| crystal | space group | method | volume [Å³ per atom] |
|---|---|---|---|
| AlNiMn2 | P4/mmm, no. 123 | r2SCAN+rVV10 | 12.8 |
| NbTiSrRbO6 | Pm, no. 6 | HSE06 | 12.8 |
| RuLiGe | P4/nmm, no. 129 | r2SCAN | 16.5 |
| AlTlTe2 | C2/m, no. 12 | r2SCAN+rVV10 | 32.9 |
| Co2Fr5O7 | Cmm2, no. 35 | r2SCAN+U | 28.0 |
| InSeBr | R3m | PBE | 33.9 |
| Cs2Si2S5 | I-42m, no. 121 | HSEsol | 30.6 |
| potassium hexahydridosilicate | Fm-3m, no. 225 | PBE | 13.5 |
| Sn3Fe2Sb | Fmm2, no. 42 | PBE | 19.4 |
| Tl3Ac2Br15 | R32 | r2SCAN+rVV10 | 63.4 |
| Ir4Mn | I4/m, no. 87 | r2SCAN | 14.0 |
| Ni6Be3Si | P4/mmm | r2SCAN | 9.4 |